Calculated properties

According to r²SCAN+rVV10, a (01-12) slab of rhombohedral Zr6CN3 (space group R3) has a γ_surf of 2.2 J/m².
According to r2SCAN, a (211) slab of tetragonal TaNb2B2 (space group P4/mbm) has a γ_surf of 3.3 J/m².
According to r²SCAN+rVV10, a (001) slab of tetragonal AgAl3As2Te2 (space group P-4m2) (remark: may be polar) has a γ_surf of 1.0 J/m².
According to r2SCAN, a (11-21) slab of hexagonal SrZn5 (space group P6/mmm) has a γ_surf of 0.9 J/m².
At the r2SCAN level, a (101) slab of tetragonal BaH(OH) (space group P4/nmm) shows a γ_surf of 0.4 J/m².
According to r2SCAN, a (011) slab of orthorhombic ScB3O6 (space group Ibam) has a γ_surf of 0.7 J/m².
According to r2SCAN, the (20-21) surface of NdMgGa (space group P-62m) has a γ_surf of 1.2 J/m².
At the r2SCAN level, the (110) surface of Bi2MnScO6 (space group P21/c) (remark: perhaps lowered by a distortion) shows a γ_surf of 0.7 J/m².
At the r2SCAN level, the (118) surface of Cu6CdFe2Sn3S12 (space group I-4) (remark: may be polar) shows a γ_surf of 0.5 J/m².
According to r²SCAN+rVV10, a (0001) slab of trigonal BaSn2 (space group P-3m1) has a γ_surf of 0.8 J/m².
According to r2SCAN, a (110) slab of cubic Hf6Co16Ge7 (space group Fm-3m) has a γ_surf of 2.1 J/m².
In the lab, MgAl2O4 (spinel, Fd-3m) shows a mean surface energy of 1.8 J/m² (surface enthalpy, derived indirectly, oxide melt solution calorimetry). According to r²SCAN+rVV10, a (100) slab of MgAl2O4 spinel (remark: may be polar) has a γ_surf of 2.6 J/m².
According to r²SCAN+rVV10, a (20-21) slab of trigonal NaCu2Te2 (space group P-3m1) has a γ_surf of 0.4 J/m².
According to r²SCAN+rVV10, a (110) slab of tetragonal Cd3BeTe4 (space group I-42m) has a γ_surf of 0.4 J/m².
According to r2SCAN, the (110) surface of ZnBe3Te4 (space group P-43m) has a γ_surf of 0.4 J/m².
According to r2SCAN, the (210) surface of MgZnS2 (space group Pna21) has a γ_surf of 0.6 J/m².